Crystal  System  Functional  Remark  Defect formation energy at the lowest-energy site, q = 0 [eV]
oxygen vacancy, low-density amorphous InGaZnO<sub>4</sub>, 5.53 g/cc  168-atom supercell, sample 4, E<sub>F</sub> at the CBM, referenced to ½O<sub>2</sub>  HSE06 (relaxed in HSE06)  a learned potential made the glass; not checked against measurements  2.21